DFT results

(110) WMoGe₂Si₂ surface (space group P4mm), t_film = 7.0 Å
functional: PET-OMAD-S (machine-learned potential)
E_surf: 1.95 J/m²

SnSi2CGe2 (space group Imm2), (100) surface, 7.5 Å film
functional: r2SCAN+rVV10
remark: doubtful: it includes the strain energy of another functional's geometry
E_surf: 1.44 J/m²

(010) TiNbO₄ surface (space group Cmmm), t_film = 3.4 Å
functional: SevenNet-l3i5 (machine-learned potential)
E_surf: 0.88 J/m²

hexagonal Ag2O (space group P-3m1), (10-11) surface, 12.1 Å film
functional: DFT (PBEsol)
remark: doubtful: it includes the strain energy of another functional's geometry
E_surf: 0.76 J/m²